HSE06+D3(BJ) predicts that YBrClI (P-1) (+1% uniaxial strain along [010]) has a calculated band gap Eg of 3.60 eV.
HSE06 predicts that trigonal strontium metatantalate (No. 162) has an electron effective mass of 1.43 m_0.
LDA gives tetragonal gadolinium fluorosulfide (No. 129) a magnetic moment of 2.33 Bohr magnetons per atom.
vdW-DF-C09 gives orthorhombic CoNiSi (No. 62) (under 20 GPa) a density of states within about 0.4 eV of the Fermi energy of 0.718 states/eV per atom.
PBEsol predicts that brownmillerite Sr2In2O5 (No. 46) (ε_[010] = -1.5%, uniaxial) (remark: doubtful) has a mh* (harmonic average over directions) of 0.714 m_0.
HSE03 gives cubic Mo2AuSe4 (No. 227) (remark: not the ground state) a calculated band gap Eg of 0.00 eV.
MACE-MPA-0 (machine-learned potential) predicts that rhombohedral IrCoSi4 (No. 166) has a frequency of the lowest Γ-point optical mode (negative values denote imaginary frequencies) of 56.25 cm^-1.
LDA gives hexagonal RbSc2TlSe4 (No. 187) a mh* (harmonic average over directions) of 0.474 m_0.